DFT results

With rev-vdW-DF2, we obtain for the reaction TiI4* + Si* → TiI3* + SiI* on Si-terminated C54-TiSi2(111) a Ti-I bond length in the transition state (breaking bond) of 3.43 angstrom, an I–Si distance in the transition state, forming bond of 3.15 angstrom, an absolute value of the transition-state imaginary frequency, frozen slab of 45 cm⁻¹, a total net Bader charge of the adsorbed species in the TS geometry of -0.66 e and a zero-point energy correction to the forward activation energy of -0.01 eV.